Compound	Case	Functional	Remark	Arsenic-75 quadrupolar coupling constant CQ [MHz]	Voronoi spin population of the atom [electrons]
zincblende gallium(III) arsenide	pair made of the Ga vacancy and Se substituting for As, charge 0, spin 1, about Cs symmetry, nucleus: As with 4 Ga at 2.45 to 2.47 Å, 4.06 Å from the atom with the most spin, mean of 2 alike	PBEsol on HSE06 geometries	the ground state is unsure	7.14	0.042